[transition-state theory on r2SCAN+rVV10] W(110) (clean surface), reaction Hf(NMe2)4 → C8H23HfN4* + H* (by C-H scission; Hf(NMe2)4 = tetrakis(dimethylamido)hafnium) at a full inhibitor layer of 1-hexene (bound by BuCHCH2 → C6H11* + ½ H2; 3.4 per nm²), surface cell area 1.48 nm², p = 10 Pa (remark: not checked against measurements; the inhibitors move aside, over an unknown barrier; with estimated vibrations): Arrhenius activation energy of the reaction from the adsorbed state (250 °C) = 1.41 eV, log10 of the prefactor of the reaction from the adsorbed state in s⁻¹ (250 °C) = 8.5, log10 of the rate constant of the reaction from the adsorbed state in s⁻¹ (250 °C) = -5.1, log10 of the reverse rate constant in s⁻¹ (250 °C) = 4.3, log10 of the reaction probability per collision (250 °C) = -16.8
[transition-state theory on rev-vdW-DF2//r2SCAN+rVV10] Ru(0001) (clean surface), reaction HfCl4 → HfCl3* + Cl* at a full inhibitor layer of ethanol (bound by EtOH → C2H5O* + ½ H2; 5.7 per nm²), surface cell area 1.57 nm², p = 10 Pa (remark: not checked against measurements; a higher saddle may lie on the way; from a constrained structure, not a true saddle; the inhibitors move aside, over an unknown barrier; the top may be a constrained point on the way into the layer; with estimated vibrations): log10 of the rate constant of the reaction from the adsorbed state in s⁻¹ (250 °C) = 5.8
[transition-state theory on r2SCAN+rVV10] Cu(111) (clean surface), SiH3(NSi2H6) adsorbed on a full inhibitor layer of aniline (bound by aniline → C6H6N* + ½ H2; 5.4 per nm²), surface cell area 1.48 nm², p = 10 Pa (remark: not checked against measurements; with estimated vibrations): log10 of the equilibrium fractional coverage by the intact molecule, ignoring reactions (250 °C) = -9.8
[RPBE//r2SCAN+rVV10] clean (001) surface of C54-TiSi₂, reaction Hf(MeCp)2Me(OMe) → Hf(MeCp)2Me* + OMe* (Hf(MeCp)2Me(OMe) = methoxo(methyl)bis(methylcyclopentadienyl)hafnium), 1.57 nm² periodic slab model (remark: not checked against measurements; other bonds change too; the slab has a lower form): reaction energy (from the separated reactants to the adsorbed products, with the surface annealed) = 0.59 eV
[optB88-vdW//r2SCAN+rVV10] Co(0001) (clean surface), reaction C4H10O3P* + H2 → BuPO3H2 + H* at a full inhibitor layer of butylphosphonic acid (bound by BuPO3H2 → PC4H10O3* + ½ H2; 5.4 per nm²), 1.47 nm² periodic slab model (remark: r2SCAN+rVV10 missed its lab check on layers' densities and losses): transition-state energy (relative to the separated reactants) = 0.97 eV, largest barrier from a minimum on the path itself = 0.74 eV, reaction energy (from the separated reactants to the adsorbed products) = 0.37 eV, reaction energy (from the separated reactants to the separated products) = 1.70 eV, desorption energy of the gaseous product = 1.33 eV
[r2SCAN+rVV10] β-phase Si₃N₄ (0001) facet with areal densities [Cl] = 6.0 nm⁻² and [NH] = 6.0 nm⁻², reaction MoCl5 → MoCl4(Cl)* + Cl* (in which the surface's Si-Cl bond parts, with what it took from the surface in brackets), 1.50 nm² periodic slab model (remark: this method missed its lab check on barriers): activation barrier (from the adsorbed state) = 1.83 eV, transition-state energy (relative to the separated reactants) = 1.44 eV
[optB88-vdW//r2SCAN+rVV10] bare noncrystalline Al₂O₃, tricarbonyl(trimethylenemethane)ruthenium adsorbed on a full inhibitor layer of aniline (bound by aniline → C6H6N* + H*; 2.7 per nm²), less one molecule per cell,, 1.11 nm² periodic slab model (remark: not checked against measurements; one patch of a glass that a learned potential made): molecular adsorption energy (negative if bound) = -1.19 eV
[transition-state theory on rev-vdW-DF2//r2SCAN+rVV10] hydroxylated m-HfO₂(1̄11) (2.3 terminal OH/nm², 2.3 bridging OH/nm²), reaction [C6H6N]* + Ru(EtCp)2 → EtCp* + [C6H6N]Ru(EtCp) (Ru(EtCp)2 = bis(ethylcyclopentadienyl)ruthenium) at a full inhibitor layer of aniline (bound by aniline + OH* → C6H6N* + H2O; 4.6 per nm²), less one molecule per cell,, surface cell area 1.31 nm², p = 10 Pa (remark: not checked against measurements; from a constrained structure, not a true saddle; with estimated vibrations): log10 of the rate constant of the reaction from the adsorbed state in s⁻¹ (250 °C) = -49.6
[transition-state theory on optB88-vdW//r2SCAN+rVV10] amorphous WO3 with 4.1 OH per nm² (a model of tungsten's native oxide), reaction C2H3O2* + H2 → AcOH + H* at a full inhibitor layer of acetic acid (bound by AcOH + OH* → C2H3O2* + H2O; 3.4 per nm²), 1.46 nm² cell, gas at 10 Pa (remark: r2SCAN+rVV10 missed its lab check on layers' densities and losses; from a constrained structure, not a true saddle; one patch of a glass that a learned potential made; the reference surface relaxed to a lower form; with estimated vibrations): Arrhenius activation energy of the reaction from the adsorbed state (250 °C) = 1.16 eV, log10 of the rate constant of the reaction from the adsorbed state in s⁻¹ (250 °C) = 0.5, log10 of the reaction probability per collision (250 °C) = -11.6
[transition-state theory on r2SCAN+rVV10] hydroxylated monoclinic ZrO₂(1̄11) facet bearing 4.5 bridging OH groups per square nanometer, reaction O-H* + Ru(C6H6)(chd) → O-Ru(C6H6)(chd·H)* (Ru(C6H6)(chd) = (benzene)(1,3-cyclohexadiene)ruthenium), surface cell area 1.33 nm², p = 10 Pa (remark: this method missed its lab check on sticking probabilities; a lower path may exist; the saddle may be that of another motion; with estimated vibrations): Arrhenius activation energy of the reaction from the adsorbed state (250 °C) = 1.16 eV, log10 of the prefactor of the reaction from the adsorbed state in s⁻¹ (250 °C) = 12.1, log10 of the rate constant of the reaction from the adsorbed state in s⁻¹ (250 °C) = 0.9, log10 of the reverse rate constant in s⁻¹ (250 °C) = 10.5, log10 of the forward rate per site in s⁻¹, ignoring the reverse reaction (250 °C) = -4.6
[transition-state theory on ωB97M-V//r2SCAN+rVV10] amorphous SiO2 with 4.1 OH per nm², reaction Mo(MeCp)(CO)2(NO) → Mo(MeCp)(CO)(NO)* + CO (Mo(MeCp)(CO)2(NO) = dicarbonyl(methylcyclopentadienyl)(nitrosyl)molybdenum) at a full inhibitor layer of (dimethylamino)trimethylsilane (bound by SiMe3(NMe2) + H* → SiC3H9* + C2H7N; 2.8 per nm²), less one molecule per cell,, 1.45 nm² cell, gas at 10 Pa (remark: not checked against measurements; an unconfirmed saddle; one patch of a glass that a learned potential made; the slab has a lower form; with estimated vibrations): log10 of the net rate per site in s⁻¹, ignoring competing reactions (150 °C) = -10.2, log10 of the net rate per site in s⁻¹, ignoring competing reactions (250 °C) = -8.7, log10 of the net rate per site in s⁻¹, ignoring competing reactions (350 °C) = -7.6
[optB88-vdW//r2SCAN+rVV10] TiN (100), bare, reaction C5H9O2* → C4H9* + CO2 at a full inhibitor layer of pivalic acid (bound by tBuCOOH → C5H9O2* + ½ H2; 3.9 per nm²), 1.78 nm² periodic slab model (remark: r2SCAN+rVV10 missed its lab check on layers' densities and losses; from a constrained structure, not a true saddle; its electronic state is in doubt; the path was followed in a higher electronic state; the saddle may be that of another motion): activation barrier = 3.20 eV
[r2SCAN+rVV10] NiAl (110), bare, reaction Ru(tmm)(CO)3 → Ru(CO)3* + tmm* (Ru(tmm)(CO)3 = tricarbonyl(trimethylenemethane)ruthenium), 0.92 nm² periodic slab model (remark: the saddle covers only part of the step; the saddle may be that of another motion): Ru-C distance at the transition state (a bond that the reaction breaks, shortest of 4) = 3.89 Å, Ru-C distance at the transition state (a bond that the reaction breaks, longest of 4) = 5.46 Å, lower bound on the transition state's imaginary frequency = 72 cm-1
[r2SCAN+rVV10] wurtzite CoO(0001) with 5.7 bridging OH per nm² (a model of cobalt's native oxide), reaction RuCpEt(CO)2 → Ru(C5H5)(CO)2* + Et* (RuCpEt(CO)2 = dicarbonyl(cyclopentadienyl)(ethyl)ruthenium), 1.40 nm² cell (remark: this method missed its lab check on barriers; a lower path may exist; the saddle may be that of another motion): activation barrier (from the adsorbed state) = 1.76 eV, transition-state energy (relative to the separated reactants) = 0.89 eV
[transition-state theory on optB88-vdW//r2SCAN+rVV10] Si(100)-(2×1):OH,H (one pair per dimer, OH confined to one side of the dimer row), RuO4 adsorbed, surface cell area 1.18 nm², p = 10 Pa (remark: not checked against measurements; a lower, reacted state exists; an electron probably moves on adsorption): log10 of the equilibrium fractional coverage by the intact molecule, ignoring reactions (250 °C) = -4.8
[transition-state theory on HSE06-D3(BJ)//r2SCAN+rVV10] OH-terminated 4H-SiC(0001) (one OH per surface Si atom), reaction O-H* + Ru(dmbd)(CO)3 → O-Ru(CO)3(dmbd·H)* (Ru(dmbd)(CO)3 = tricarbonyl(2,3-dimethylbutadiene)ruthenium), surface cell area 0.98 nm², p = 10 Pa (remark: r2SCAN+rVV10 missed its lab check on sticking probabilities; on the hexagonally stacked one of this polytype's two terraces; with estimated vibrations): log10 of the rate constant of the reaction from the adsorbed state in s⁻¹ (250 °C) = -9.3